crystal; symmetry; theory; computed band gap [eV]
Nb1 Pt4 V3; #139; LDA; 0.00